- Zn at the Σ27 (115)[1-10] symmetric tilt grain boundary in fcc Cu, substituting for Cu, 3.01 solute atoms per nm²: r²SCAN (remark: may depend on the cell's size) shortest zinc-zinc distance 2.53 Å, minimum Zn-Cu distance 2.57 Å, Bader charge of the Zn solute 0.21 e, segregation-induced normal expansion of the grain boundary, relative to the undecorated boundary 0.05 Å